{"compound": "WNbCo6", "space_group": "P-6m2, hexagonal", "method": "PBE", "density [g/cm³]": 11.15, "mean distance to the nearest neighbour [Å]": 2.489, "lattice constant a [Å]": 5.130, "lattice constant c [Å]": 4.119, "mean distance from the Nb site to its 12 nearest neighbours [Å]": 2.572}
{"compound": "ordered Ge0.25Si0.75O2", "space_group": "Cmmm, orthorhombic", "method": "revTPSS", "hole mass (harmonic mean over directions) [m_e]": 1.259}
{"compound": "Ni4HfZrSi4", "space_group": "Cmmm", "method": "optB88-vdW", "density of states within about 0.2 eV of the Fermi level [states/eV per atom]": 0.539}
{"compound": "CoPt3Ni2Si3", "space_group": "I-4m2", "method": "PBEsol", "net magnetic moment [μB per atom]": 0.02}
{"compound": "Fe3NiP", "space_group": "Pm-3m, cubic", "method": "r2SCAN", "net magnetic moment [μB per atom]": 1.64}
{"compound": "GeTeO4", "space_group": "Cmmm, orthorhombic", "system": "at 10 GPa", "method": "PBE", "mean electron effective mass [electron masses]": 0.85}
{"compound": "GeSi2N4", "space_group": "P2_1/m, monoclinic", "system": "+2.4% uniaxial strain along [001], other dimensions held", "method": "PBE", "mean electron effective mass [electron masses]": 0.42}
{"compound": "Hf2SnO6", "space_group": "P-3m1, trigonal", "method": "SevenNet-l3i5 (machine-learned potential)", "volume [Å³ per atom]": 11.1}
{"compound": "NiTiO3", "space_group": "R3c", "method": "revPBE", "largest spin moment on one atom [μB]": 1.462, "expt.": "NiTiO3 (R-3): ordered moment = 2.3 μB (for Ni, neutron diffraction)"}
{"compound": "InAl5Sb2As4", "space_group": "Pmm2, orthorhombic", "method": "SevenNet-l3i5 (machine-learned potential)", "remark": "without LO-TO splitting", "highest zone-center phonon frequency [cm⁻¹]": 345}
{"compound": "Rb3PBr6", "space_group": "Fm-3m, cubic", "system": "at 1 GPa", "method": "PBE", "lattice constant a [Å]": 11.42, "density [g/cm³]": 3.424, "mean distance to the nearest neighbour [Å]": 2.917, "mean distance from the Rb site to its first shell of neighbours [Å]": 3.867}
{"compound": "ZrSn3S7Te", "space_group": "R3m", "method": "SevenNet-0 (machine-learned potential)", "volume [Å³ per atom]": 25.2}
{"compound": "NbSiCSn", "space_group": "Pmm2", "method": "PBEsol", "density [g/cm³]": 6.284, "mean distance to the nearest neighbour [Å]": 2.133, "lattice constant a [Å]": 2.963, "lattice constant b [Å]": 3.080, "lattice constant c [Å]": 7.290, "mean distance from the Nb site to its 4 nearest neighbours [Å]": 2.787}
{"compound": "Nb2TaVO8", "space_group": "Cmm2, orthorhombic", "method": "PBEsol", "remark": "not the ground state", "density [g/cm³]": 6.683, "mean distance to the nearest neighbour [Å]": 1.996, "lattice constant a [Å]": 6.729, "lattice constant b [Å]": 6.791, "lattice constant c [Å]": 5.935, "mean distance from the Ta site to its 6 nearest neighbours [Å]": 2.013}
{"compound": "Hf2Pt2S7Se", "space_group": "Cm", "method": "PBE", "formation energy [eV per atom]": -0.88}
{"compound": "PdCoNi6", "space_group": "P4/mmm, tetragonal", "method": "MACE-MPA-0 (machine-learned potential)", "remark": "without LO-TO splitting", "highest zone-center phonon frequency [cm⁻¹]": 255}